Crystal & Symmetry & System & Theory & Remark & Result \\
\hline
Cs2AgAuBr3Cl3 & Fmm2 & - & r²SCAN & - & energy of formation -1.25 eV/atom \\
Ti$_2$MnIr$_2$CoAl$_2$ & #115 & neutral cobalt antisite on the manganese site (CoMn), supercell size: 32 atoms, reference: pure elements & r²SCAN & doubtful & defect formation energy -0.82 eV \\
Co$_2$Pd$_3$Ni & #156 & - & EAM (force field) & without LO-TO splitting & top optical phonon 294 cm-1 \\
V$_3$CrAl$_2$C$_2$(11$\bar{2}$0) slab & #156 & d$_{slab}$ = 4.3 Å & GGA-PBEsol & - & surface energy 3.00 J/m2 \\
Sc$_2$IrPt(110) slab & #123 & d$_{slab}$ = 4.5 Å & r²SCAN & - & surface energy 1.52 J/m2 \\
InBP$_2$ & #156 & - & GGA-PBEsol & - & energy of formation 0.14 eV/atom \\
Ba$_2$CuGe$_2$O$_7$(100) slab & #113 & d$_{slab}$ = 4.2 Å & PBEsol+U & - & electron affinity 3.18 eV \\
V$_4$Ru$_3$Co & #123 & - & GGA-PBEsol & - & net moment 0.17 μB/atom \\